Computed values

[HSE06 ΔSCF on r2SCAN+rVV10 geometries] dried amorphous SiO2, with strained, exposed Si and 1.4 free OH per nm², C atom (bonded to 2 H, C and P) of intact adsorbed BuPO3H2, coverage 0.69 per nm² (remark: its lab check passed, but had no case like this; one small patch, and a learned potential made the glass; the surface is metastable, as it has a lower form; at best metastable, as a reacted form is lower): C 1s core-level binding energy (CLBE, from the surface's pre-adsorption vacuum level, aligned to one measured peak) = 291.97 eV